Simulation summary

- NiSi2 (Fm-3m), N migration by the interstitial mechanism, at the highest saddle for diffusion in three dimensions, N next to 2 Si and 2 Ni: r2SCAN closest N-Si contact 1.65 Å, closest N-Ni contact 2.09 Å, shortest distance from N to any Si site of the undistorted host lattice 1.37 Å, site-to-site distance d for the N jump 0.76 Å